Crystal, Case, Functional, Remark, Initial-state O 1s core-level binding energy shift relative to the O average in the defect-free film [eV], "ΔE_B(O 1s, initial state) with respect to the same site in the defect-free cell [eV]"
amorphous InGaZnO_x (In/Ga/Zn molar ratio 2/3/1), "O atom (bonded to 1 In and 2 Ga; to 2 In and 2 Ga without the defect; 2.19 Å from the defect) at an O vacancy holding two H (charge 0; as two H on metals; the missing O was bonded to 2 In and 2 Ga; nearest metals Ga at 2.2 Å, In at 2.3 Å, In at 2.4 Å, Ga at 2.5 Å and In at 3.4 Å)", r2SCAN meta-GGA, not checked against measurements; a learned potential made the glass; with the core hole its sign may differ, -0.42, 0.04